| Formula | Space group | Theory | Remark | Energy of mixing ΔE_mix (reference states: Ti3Ir and Zr3Ir, both in space group Pm-3n) [meV per atom] |
|---|---|---|---|---|
| ZrTi2Ir | Ama2 | r²SCAN | doubtful: the cell and its end members may not have kept one structure | 45.13 |